Calculated properties

| Formula | Case | Theory | Remark | Energy of reaction per attached molecule starting from the unfunctionalised substrate and the gas (negative if downhill) [eV] |
|---|---|---|---|---|
| bare (10-10) surface of GaN | ordered monolayer of the sulfonic acid C10H5F17O3S (R-SO3H → RSO3* + H*, R = 1H,1H,2H,2H-perfluorodecyl, H* on a surface anion), 2.43 molecules/nm², 2 per cell | optB88-vdW on rev-vdW-DF2 geometries | not checked against measurements | -5.01 |
| bare (10-10) surface of AlN | ordered monolayer of the alcohol C8H18O (R-OH → RO* + H*, R = octyl, H* on a surface anion), 4.32 molecules/nm², 2 per cell | BEEF-vdW on rev-vdW-DF2 geometries | not checked against measurements | -3.38 |